At the HISS level, the (010) surface of Mg3Se2Te (Cc) (6.5 Å film) shows an electron affinity (EA) of 2.97 eV. According to PBEsol+D3, Al3AsSb2(100) (I-4m2, No. 119) (10.6-Å-thick slab) has an electron affinity (EA) of 4.43 eV. At the mTASK level, Cd3STe2(010) (Imm2, No. 44) (13.3-Å-thick slab) shows an electron affinity (EA) of 3.12 eV. According to mBEEF, SrO2(010) (C2/c, No. 15) (3.8-Å-thick slab) has an electron affinity (EA) of 1.83 eV.